Simulation summary

formula; space group; method; high-frequency dielectric constant ε∞ (r2SCAN)
double perovskite InSr₂SbO₆; -; r²SCAN; 3.94
Si3P2; P21/m; r²SCAN; 9.40
orthorhombic InLiS₂; Pmc2₁; r²SCAN; 4.66
double perovskite TaScCa₂O₆; -; r²SCAN; 4.30
RbGaSn2O6; C2/m; r²SCAN; 3.40
cubic BaKP; F4̄3m; r²SCAN; 5.44
spinel Sc₂ZnS₄; -; r²SCAN; 6.77
triclinic NaSb₃O₄I₂; P1; r²SCAN; 4.98
tetragonal Ta₃Pb₂KO₁₀; P4/mmm; r²SCAN; 4.58
Sr3O(O2)2; I4/mmm; r²SCAN; 3.28
orthorhombic LiHCl₂; Pmn2₁; r²SCAN; 2.75
orthorhombic Ta₂O₃Cl₄; Pnma; r²SCAN; 3.49
pyrite-type ZnSe₂; -; r²SCAN; 10.36
tetragonal MgKHF₂; P4/mmm; r²SCAN; 2.31
orthorhombic TiCuNaS₃; Pnma; r²SCAN; 9.54
monoclinic CsAs₂F₇; C2; r²SCAN; 2.17